First-principles data

| crystal | symmetry | theory | mean Pt-site bond distance (CN = 12) [angstrom] |
|---|---|---|---|
| MnFePt | Cm | DFT-PBE | 2.699 |
| Co2PdPt | P21/m | DFT-PBEsol | 2.652 |
| AlPtCu2 | P2/m | DFT-PBE | 2.681 |
| PtAl3 | C2/m | DFT-PBE | 2.807 |
| CoNi2Pt | P2/m | DFT-PBEsol | 2.554 |